First-principles data

- Dy2Si2O7 in C2/m: PBEsol ⟨dNN⟩ (Dy site, 6-fold coordination) 2.266 angstrom